* MnTi4(PO4)6 [R-3]: r²SCAN+U highest lattice vibrational frequency 1280 cm-1, highest zone-centre LO frequency 1275 cm-1, DOS-weighted average phonon frequency ωav 501 cm-1, ΘD from the first moment of the phonon DOS 960 K, largest gap in the vibrational density of states (VDOS) 260 cm-1, zero-point energy (ZPE) 93.1 meV/atom
* CsSc(SeO3)2 [Pnma]: r²SCAN highest lattice vibrational frequency 893 cm-1, highest zone-centre LO frequency 893 cm-1, DOS-weighted average phonon frequency ωav 330 cm-1, ΘD from the first moment of the phonon DOS 634 K, largest gap in the vibrational density of states (VDOS) 143 cm-1, zero-point energy (ZPE) 61.5 meV/atom
* Na2SnO3 [C2/c]: r²SCAN highest lattice vibrational frequency 605 cm-1, highest zone-centre LO frequency 605 cm-1, DOS-weighted average phonon frequency ωav 320 cm-1, ΘD from the first moment of the phonon DOS 614 K, largest gap in the vibrational density of states (VDOS) 0 cm-1, zero-point energy (ZPE) 59.5 meV/atom
* MgInGaTe4 [I-4]: r²SCAN+rVV10 highest lattice vibrational frequency 267 cm-1, highest zone-centre LO frequency 267 cm-1, DOS-weighted average phonon frequency ωav 129 cm-1, ΘD from the first moment of the phonon DOS 248 K, largest gap in the vibrational density of states (VDOS) 26 cm-1, zero-point energy (ZPE) 24.0 meV/atom
* perovskite TmCrO3: r²SCAN+U highest lattice vibrational frequency 711 cm-1, DOS-weighted average phonon frequency ωav 369 cm-1, ΘD from the first moment of the phonon DOS 709 K, largest gap in the vibrational density of states (VDOS) 75 cm-1, zero-point energy (ZPE) 68.7 meV/atom, mass-specific isochoric heat capacity at 298 K 0.349 J g⁻¹ K⁻¹
* Na6CoS4 [P63mc]: r²SCAN highest lattice vibrational frequency 329 cm-1, highest zone-centre LO frequency 329 cm-1, DOS-weighted average phonon frequency ωav 176 cm-1, ΘD from the first moment of the phonon DOS 337 K, largest gap in the vibrational density of states (VDOS) 23 cm-1, zero-point energy (ZPE) 32.7 meV/atom
* Si2BAs [I-42d]: r²SCAN (remark: may be too low, without LO-TO splitting) highest lattice vibrational frequency 755 cm-1
* AgSnTeO6 [C2/c]: r²SCAN highest lattice vibrational frequency 695 cm-1, highest zone-centre LO frequency 692 cm-1, DOS-weighted average phonon frequency ωav 370 cm-1, ΘD from the first moment of the phonon DOS 709 K, largest gap in the vibrational density of states (VDOS) 65 cm-1, zero-point energy (ZPE) 68.7 meV/atom
* FeSi-type PdAl: r²SCAN highest lattice vibrational frequency 361 cm-1, DOS-weighted average phonon frequency ωav 206 cm-1, ΘD from the first moment of the phonon DOS 396 K, largest gap in the vibrational density of states (VDOS) 51 cm-1, zero-point energy (ZPE) 38.4 meV/atom, mass-specific isochoric heat capacity at 298 K 0.341 J g⁻¹ K⁻¹
* Ba6SeS5 [C2/m]: r²SCAN+rVV10 highest lattice vibrational frequency 250 cm-1, highest zone-centre LO frequency 250 cm-1, DOS-weighted average phonon frequency ωav 127 cm-1, ΘD from the first moment of the phonon DOS 244 K, largest gap in the vibrational density of states (VDOS) 19 cm-1, zero-point energy (ZPE) 23.6 meV/atom
* FeIr3 [Pm-3m]: r²SCAN highest lattice vibrational frequency 231 cm-1, DOS-weighted average phonon frequency ωav 147 cm-1, ΘD from the first moment of the phonon DOS 283 K, largest gap in the vibrational density of states (VDOS) 0 cm-1, zero-point energy (ZPE) 27.4 meV/atom, mass-specific isochoric heat capacity at 298 K 0.151 J g⁻¹ K⁻¹
* B-type Dy2O3: r²SCAN highest lattice vibrational frequency 633 cm-1, highest zone-centre LO frequency 632 cm-1, DOS-weighted average phonon frequency ωav 300 cm-1, ΘD from the first moment of the phonon DOS 576 K, largest gap in the vibrational density of states (VDOS) 0 cm-1, zero-point energy (ZPE) 55.9 meV/atom; vs lab value: Dy2O3 (Mn2O3 type, Ia-3): Debye temperature 377.9 K (polycrystal, 298 K, from elastic constants)
* HfSnS3 [Pnma]: r²SCAN+rVV10 highest lattice vibrational frequency 338 cm-1, DOS-weighted average phonon frequency ωav 189 cm-1, ΘD from the first moment of the phonon DOS 362 K, largest gap in the vibrational density of states (VDOS) 22 cm-1, zero-point energy (ZPE) 35.1 meV/atom, mass-specific isochoric heat capacity at 298 K 0.291 J g⁻¹ K⁻¹
* CsCl-type RhIn: r²SCAN highest lattice vibrational frequency 208 cm-1, DOS-weighted average phonon frequency ωav 137 cm-1, ΘD from the first moment of the phonon DOS 263 K, largest gap in the vibrational density of states (VDOS) 0 cm-1, zero-point energy (ZPE) 25.5 meV/atom, mass-specific isochoric heat capacity at 298 K 0.220 J g⁻¹ K⁻¹
* Co3Sb4O6F6 [R3]: r²SCAN+U highest lattice vibrational frequency 761 cm-1, highest zone-centre LO frequency 761 cm-1, DOS-weighted average phonon frequency ωav 277 cm-1, ΘD from the first moment of the phonon DOS 531 K, largest gap in the vibrational density of states (VDOS) 127 cm-1, zero-point energy (ZPE) 51.4 meV/atom
* fluorite-type SrCl2 [Fm-3m]: r²SCAN+rVV10 highest lattice vibrational frequency 233 cm-1, highest zone-centre LO frequency 233 cm-1, DOS-weighted average phonon frequency ωav 140 cm-1, ΘD from the first moment of the phonon DOS 268 K, largest gap in the vibrational density of states (VDOS) 0 cm-1, zero-point energy (ZPE) 26.0 meV/atom; vs lab value: zone-centre LO phonon 223 cm⁻¹ (fluorite, single crystal, 300 K, infrared reflectivity), Debye temperature 235.7 K (fluorite, 300 K, from elastic constants, from Hill average velocities, pulse ultrasonic elastic constants)
* CaLu2O4 [Fd-3m]: r²SCAN highest lattice vibrational frequency 590 cm-1, DOS-weighted average phonon frequency ωav 304 cm-1, ΘD from the first moment of the phonon DOS 584 K, largest gap in the vibrational density of states (VDOS) 56 cm-1, zero-point energy (ZPE) 56.6 meV/atom, mass-specific isochoric heat capacity at 298 K 0.314 J g⁻¹ K⁻¹
* MgCu4Sn [F-43m]: r²SCAN highest lattice vibrational frequency 311 cm-1, DOS-weighted average phonon frequency ωav 157 cm-1, ΘD from the first moment of the phonon DOS 301 K, largest gap in the vibrational density of states (VDOS) 25 cm-1, zero-point energy (ZPE) 29.2 meV/atom, mass-specific isochoric heat capacity at 298 K 0.357 J g⁻¹ K⁻¹
* Ti3O [P312]: r²SCAN highest lattice vibrational frequency 494 cm-1, DOS-weighted average phonon frequency ωav 292 cm-1, ΘD from the first moment of the phonon DOS 560 K, largest gap in the vibrational density of states (VDOS) 65 cm-1, zero-point energy (ZPE) 54.3 meV/atom, mass-specific isochoric heat capacity at 298 K 0.524 J g⁻¹ K⁻¹
* Gd2OS2 [P21/c]: r²SCAN highest lattice vibrational frequency 501 cm-1, DOS-weighted average phonon frequency ωav 217 cm-1, ΘD from the first moment of the phonon DOS 417 K, largest gap in the vibrational density of states (VDOS) 58 cm-1, zero-point energy (ZPE) 40.4 meV/atom, mass-specific isochoric heat capacity at 298 K 0.283 J g⁻¹ K⁻¹
* ZnMn2O4 [I41/amd]: r²SCAN+U highest lattice vibrational frequency 702 cm-1, highest zone-centre LO frequency 691 cm-1, DOS-weighted average phonon frequency ωav 364 cm-1, ΘD from the first moment of the phonon DOS 698 K, largest gap in the vibrational density of states (VDOS) 0 cm-1, zero-point energy (ZPE) 67.6 meV/atom
* BiNiIO6 [P-31c]: r²SCAN highest lattice vibrational frequency 715 cm-1, DOS-weighted average phonon frequency ωav 351 cm-1, ΘD from the first moment of the phonon DOS 674 K, largest gap in the vibrational density of states (VDOS) 24 cm-1, zero-point energy (ZPE) 65.3 meV/atom, mass-specific isochoric heat capacity at 298 K 0.351 J g⁻¹ K⁻¹
* YSbS3 [P21/m]: r²SCAN+rVV10 highest lattice vibrational frequency 344 cm-1, DOS-weighted average phonon frequency ωav 184 cm-1, ΘD from the first moment of the phonon DOS 354 K, largest gap in the vibrational density of states (VDOS) 0 cm-1, zero-point energy (ZPE) 34.3 meV/atom, mass-specific isochoric heat capacity at 298 K 0.377 J g⁻¹ K⁻¹
* SrBiO3 [R-3c]: r²SCAN (remark: has imaginary modes; may be too low, without LO-TO splitting) highest lattice vibrational frequency 494 cm-1
* Cd2Sb2O7 [Fd-3m]: r²SCAN highest lattice vibrational frequency 850 cm-1, DOS-weighted average phonon frequency ωav 352 cm-1, ΘD from the first moment of the phonon DOS 676 K, largest gap in the vibrational density of states (VDOS) 101 cm-1, zero-point energy (ZPE) 65.5 meV/atom, mass-specific isochoric heat capacity at 298 K 0.363 J g⁻¹ K⁻¹
* SrMn2(P2O7)2 [P-1]: r²SCAN+U highest lattice vibrational frequency 1244 cm-1, highest zone-centre LO frequency 1239 cm-1, DOS-weighted average phonon frequency ωav 500 cm-1, ΘD from the first moment of the phonon DOS 960 K, largest gap in the vibrational density of states (VDOS) 174 cm-1, zero-point energy (ZPE) 93.0 meV/atom
* PaCl5 [C2/c]: r²SCAN+rVV10 highest lattice vibrational frequency 383 cm-1, highest zone-centre LO frequency 382 cm-1, DOS-weighted average phonon frequency ωav 158 cm-1, ΘD from the first moment of the phonon DOS 302 K, largest gap in the vibrational density of states (VDOS) 53 cm-1, zero-point energy (ZPE) 29.3 meV/atom
* PrMgPt [P-62m]: r²SCAN highest lattice vibrational frequency 277 cm-1, DOS-weighted average phonon frequency ωav 129 cm-1, ΘD from the first moment of the phonon DOS 248 K, largest gap in the vibrational density of states (VDOS) 78 cm-1, zero-point energy (ZPE) 24.1 meV/atom, mass-specific isochoric heat capacity at 298 K 0.199 J g⁻¹ K⁻¹
* Al2MoO6 [P42/mnm]: r²SCAN highest lattice vibrational frequency 873 cm-1, DOS-weighted average phonon frequency ωav 446 cm-1, ΘD from the first moment of the phonon DOS 855 K, largest gap in the vibrational density of states (VDOS) 0 cm-1, zero-point energy (ZPE) 82.9 meV/atom, mass-specific isochoric heat capacity at 298 K 0.624 J g⁻¹ K⁻¹
* CuInMo2O8 [C2/c]: r²SCAN highest lattice vibrational frequency 859 cm-1, DOS-weighted average phonon frequency ωav 365 cm-1, ΘD from the first moment of the phonon DOS 701 K, largest gap in the vibrational density of states (VDOS) 39 cm-1, zero-point energy (ZPE) 68.0 meV/atom, mass-specific isochoric heat capacity at 298 K 0.454 J g⁻¹ K⁻¹
* Co(SO4)2 [C2/m]: r²SCAN+U+rVV10 highest lattice vibrational frequency 1344 cm-1, highest zone-centre LO frequency 1344 cm-1, DOS-weighted average phonon frequency ωav 517 cm-1, ΘD from the first moment of the phonon DOS 991 K, largest gap in the vibrational density of states (VDOS) 215 cm-1, zero-point energy (ZPE) 96.1 meV/atom
* CaB4S7 [Pmn21]: r²SCAN highest lattice vibrational frequency 785 cm-1, DOS-weighted average phonon frequency ωav 389 cm-1, ΘD from the first moment of the phonon DOS 746 K, largest gap in the vibrational density of states (VDOS) 97 cm-1, zero-point energy (ZPE) 72.4 meV/atom, mass-specific isochoric heat capacity at 298 K 0.712 J g⁻¹ K⁻¹